Computed values

Within DFT (r2SCAN), Ta2W4Mo (R-3m) (+1.2% uniaxial strain along [0001]) is found to have an electronic density of states near the Fermi level (within about 0.2 eV) of 0.351 states/eV per atom, a strain energy per atom of 1.624 meV/atom and a uniaxial normal stress (compression negative) of 2.747 GPa. Within vdW-DF-cx, K2NaLaF6 (P4/mbm) (remark: doubtful: it includes the strain energy of another functional's geometry) is found to have an E_f of -3.3 eV per atom. Within DFT-PBEsol, Ga4In2AsPSb4 (Cm, #8) is found to have an electronic density of states near the Fermi level (within about 0.4 eV) of 0.110 states/eV per atom. Within hybrid DFT (HSE06), the yttrium molybdenum oxide Y2Mo2O7 (Fd-3m, #227) (-0.8% axial strain in the [001] direction) is found to have a largest atomic spin magnetic moment of 1.800 Bohr magnetons. Sb2S2Te (I4/mmm, #139) was studied in r2SCAN-L, where its calculated bandgap energy equals 0.0 eV. Within DFT (r2SCAN), SrMg3PbN4 (Cm) is found to have a Voigt–Reuss–Hill shear modulus of 40.32 GPa, a Hill-averaged Young's modulus of 106.3 GPa, a Poisson's ratio (Voigt–Reuss–Hill average) of 0.318, a longitudinal wave speed cL in a polycrystal of 5.321 km/s and a S-wave velocity of the polycrystalline material of 2.748 km/s. Within DFT (LDA), MnPtNiGa intermetallic (F-43m, #216) (P = 8 GPa) is found to have an electronic density of states near the Fermi level (within about 0.2 eV) of 0.627 states/eV per atom, a mean Fermi velocity ⟨vF⟩ of 4.450 10⁵ m/s, a degree of spin polarisation around EF of -28.20 % and a largest atomic spin magnetic moment of 3.232 Bohr magnetons. C16H48Ge4Ga2P2 (P-1, #2) was studied in evGW0@r2SCAN, where its calculated lowest direct band-gap energy E_dir equals 6.448 eV.